First-principles data

- monoclinic NpRhRbS3 (space group P21/m, No. 11): DFT-HSE06 calculated band-gap energy 0.00 eV
- tetragonal In3Zr (space group I4/mmm, No. 139): DFT-r2SCAN avg. Bader charge (Zr) 1.15 e, avg. Bader charge (In) -0.38 e
- Rh2CrSn (space group P4/mmm): DFT-r2SCAN N(E_F) 0.57 per eV per atom
- tetragonal Ga3AuCu4La2 (space group P-4m2, No. 115): DFT-r2SCAN N(E_F) 0.57 per eV per atom
- monoclinic Ga3AmB4O12 (space group C2, No. 5): DFT-r2SCAN ΔE to next VB (same spin) 0.10 eV, energy distance to the opposite-spin VBM 1.59 eV
- monoclinic C10H16B2N2O2 (space group C2/c, No. 15): r2SCAN+rVV10 shifted to the HSE06 gap long-wavelength refractive index 1.71, optical permittivity ε_opt 2.91, refractive index at a wavelength of 589 nm 1.75, long-wavelength birefringence 0.300, refractive-index anisotropy at 589 nm 0.342, ν_d 25
- orthorhombic Al5Ag4La2 (space group Immm, No. 71): DFT-r2SCAN 400–700 nm absorption cross section per volume of a sphere in water in the small-particle limit 15 μm²/μm³, 700–1350 nm absorption cross section per volume of a sphere in water in the small-particle limit 4.9 μm²/μm³
- MgCrO3 (space group Pnma): r2SCAN+U mean Cr spin moment together with the spin it induces in its surroundings 2 μ_B